DFT results

- tetragonal CuCd₂InS₄ (I4̄2m, No. 121): the study of doping limits (r²SCAN, against HSE06's band edges) n-type doping limit below the conduction-band bottom -0.06 eV, p-type doping limit above the valence-band top 0.57 eV
- Mo2TeSe3 (P3m1): r²SCAN+rVV10 net magnetic moment 0.00 μB per atom
- La2Cu9In3 (Pnnm), (100) surface: r²SCAN surface energy 1.30 J/m²
- rhombohedral LiHoSe₂ (R3̄m, No. 166): r²SCAN+rVV10 bulk modulus 48 GPa
- rhombohedral MgGeBr₄ (R3̄m, No. 166): HSE06+D3 net magnetic moment 0.00 μB per atom
- L12 NbZn₃ (Pm3̄m, No. 221): r²SCAN density 8.08 g/cm³, energy above competing phases -24 meV/atom, cohesive energy 2.91 eV/atom, states at Fermi level 0.32 per eV per atom
- tetragonal TiMn₂Al₅ (I4/mmm, No. 139), (001) face, slab: large: r²SCAN adsorption energy of Cl by r2SCAN -1.697 eV
- Ca(N3)2 (Fddd): r²SCAN+rVV10 net magnetic moment 0.00 μB per atom
- hexagonal Tb₆FeBi₂ (P6̄2m, No. 189), (213̄0) face: r²SCAN surface energy 0.92 J/m²
- monoclinic Hf₂Sb₃Te (Cm, No. 8): r²SCAN+rVV10 density 9.58 g/cm³, energy above competing phases 26 meV/atom, cohesive energy 4.65 eV/atom, states at Fermi level 0.38 per eV per atom
- Sr2Cu2CoO2Se2 (I4/mmm), neutral Se vacancy: r²SCAN+rVV10 change of the net moment by a vacancy 0.00 μB
- rhombohedral Ca₂Ag₁₂Ga₅ (R3̄m, No. 166), (101̄0) face: r²SCAN surface energy 0.87 J/m²
- hexagonal Sr₃CrN₃ (P6₃/m, No. 176): r²SCAN density 4.33 g/cm³, energy above competing phases -44 meV/atom, cohesive energy 4.30 eV/atom, states at Fermi level 0.12 per eV per atom
- triclinic Sr₇Zr₈Sb(BO₃)₁₆ (P1̄, No. 2): GGA-PBEsol density 4.12 g/cm³, energy above competing phases 66 meV/atom
- orthorhombic MnMoTeO₆ (P2₁2₁2, No. 18), scheme: MBD-FI, parts: layers: HSE06+MBD-FI (on r²SCAN+U+rVV10's structures) exfoliation energy in HSE06+MBD-FI 25.5 meV/Å²
- Sc3ZrO (Pm-3m): GGA-PBEsol formation energy -1.17 eV per atom
- tetragonal ScTa₄C₄ (I4/m, No. 87), (100) face: r²SCAN surface energy 2.51 J/m²
- tetragonal Ni₅Si₂ (P4/mmm, No. 123), (211) face, no spin: r²SCAN work function 4.76 eV
- rhombohedral PbZr₄S₈ (R3̄m, No. 166), point defect V_S⁰: r²SCAN+rVV10 change of the net moment by a vacancy 0.00 μB
- tetragonal PbTiO₄ (I4₁md, No. 109): HSE net magnetic moment 0.00 μB per atom
- tetragonal Na₂ZnSnS₄ (I4̄, No. 82): r²SCAN formation energy -1.00 eV per atom
- tetragonal Ni₄FeS₄ (P4mm, No. 99): r²SCAN computed band gap 0.00 eV
- monoclinic Ti₈W₂Os (C2/m, No. 12): r²SCAN (remark: the magnetic order is undecided) net magnetic moment 0.00 μB per atom
- monoclinic ScNi₃Ga₂ (C2/m, No. 12): r²SCAN volume 13.4 Å³ per atom
- rhombohedral magnesium thioaluminate (MgAl₂S₄) (R3̄m, No. 166), (0001) face: r²SCAN+rVV10 ionization potential 5.60 eV
- trigonal thallium(I) sulfide (Tl₂S) (P31m, No. 157): r²SCAN+rVV10 formation energy -0.42 eV per atom [expt.: Tl2S (anti-CdI2 type): formation enthalpy -97 kJ/mol]
- orthorhombic Zr₂Ga₃ (Fdd2, No. 43), (100) face: GGA-PBEsol surface energy 1.77 J/m²
- TaCoB2 (Pnma), (210) surface: the study of adsorption in HSE06+D4 (starting from r²SCAN's structures) adsorption energy of H by HSE06+D4 -0.93 eV, adsorption energy of N by HSE06+D4 -1.42 eV, adsorption energy of H less that of N by HSE06+D4 0.50 eV
- cubic SrPd₃O₄ (Pm3̄n, No. 223), (211) face: r²SCAN work function 4.55 eV
- SnTe2 (P-3m1): r²SCAN+rVV10 net magnetic moment 0.00 μB per atom
- cubic Tl₃NbS₄ (I4̄3m, No. 217): r²SCAN+rVV10 volume 27.8 Å³ per atom
- trigonal BiGeTe₃ (P3̄1m, No. 162): HSE computed least direct gap 0.83 eV